Computed values

Calculations on a (110)-oriented surface of full-Heusler Co2FeAl (6.0-Å-thick slab) with PBEsol yield a net magnetization of 1.2 μB/atom.